Calculated properties

VWGe4 (space group C2/m)
functional: LDA
DOS near E_F (about ±0.4 eV): 0.371 states/eV per atom

Sc6InGa2S3 (space group C2/m)
functional: r2SCAN+SOC
DOS near E_F (about ±0.4 eV): 0.418 states/eV per atom

Ba3HfTi2P6 (space group C2/m)
functional: r2SCAN+D3(BJ)+SOC
DOS near E_F (about ±0.4 eV): 0.230 states/eV per atom
energy relative to the composition-weighted average of BaTiP2 and BaHfP2 in their R-3m forms: 8.154 meV atom⁻¹

LaPtAs (space group Cmcm)
functional: MS0
DOS near E_F (about ±0.4 eV): 0.360 states/eV per atom

Mn2InB2 (space group Cmmm)
functional: mTASK
DOS near E_F (about ±0.4 eV): 0.454 states/eV per atom

WVN2 (space group P-6)
functional: r2SCAN
DOS near E_F (about ±0.4 eV): 0.486 states/eV per atom

Hf2Zr4Ga3O3 (space group P1)
functional: PBEsol
DOS near E_F (about ±0.4 eV): 0.597 states/eV per atom
Voigt–Reuss–Hill shear modulus: 49.24 GPa
Young's modulus E in the Hill approximation: 133.4 GPa
frequency of the highest optical mode at Γ in the computed cell: 461.2 cm-1
energy relative to the composition-weighted average of Hf2GaO and Zr2GaO in their R3m forms: -0.811 meV atom⁻¹
Voigt-Reuss-Hill Poisson ratio ν_VRH: 0.355

Zr6CB5 (space group P4/mmm), on the lattice of Zr6CN5
functional: PBEsol
DOS near E_F (about ±0.4 eV): 0.471 states/eV per atom

NbWIrO9 (space group P3m1)
functional: r2SCAN
DOS near E_F (about ±0.4 eV): 0.325 states/eV per atom

4Hb-TaS2 (space group P63/mmc)
functional: LDA
DOS near E_F (about ±0.4 eV): 0.530 states/eV per atom

GePb3C3Sn (space group Cm)
functional: HSEsol
DOS near E_F (about ±0.4 eV): 0.040 states/eV per atom

TaNb5S6 (space group P-31m), +3% biaxial strain in the (0001) plane, other dimensions held
functional: r2SCAN
DOS near E_F (about ±0.4 eV): 0.636 states/eV per atom
strain energy: 32.42 meV atom⁻¹
average in-plane normal stress (+ tensile, − compressive): 10.52 GPa